DFT results

Task: estimate the r²SCAN+rVV10 result for CaAgTaS4 in Cmcm.
Answer: m*h,a 1.2 m0, hole effective mass along [010] 1.3 m0 and effective mass of holes in the c direction 1.8 m0